First-principles data

1. monoclinic Co₃PdNi₆ (space group P2₁/m), (0 1 0) surface, 3.5 Å film: HISS density of states N(E) averaged over approximately E_F ± 0.2 eV 0.209 states/eV per atom, spin polarization ratio near the Fermi energy 6.05 %, maximum site-projected spin moment 2.246 μB
2. Mg3La4Ge (space group P4/mmm), Pb substituting for Mg (14-fold site), 1 in 12: r2SCAN density of states N(E) averaged over approximately E_F ± 0.4 eV 0.872 states/eV per atom
3. Fe2Pd8Ag, (100) film, about 13 Å thick (on the ordered crystal's own axes), with Mn for the outermost Fe: PBEsol density of states N(E) averaged over approximately E_F ± 0.2 eV 0.779 states/eV per atom, spin polarization ratio near the Fermi energy -17.37 %, maximum site-projected spin moment 4.100 μB
4. trigonal CoAuIn₃ (space group P3m1), (112̄0) surface, 4.5 Å film: r2SCAN+rVV10 computed bandgap energy 0.00 eV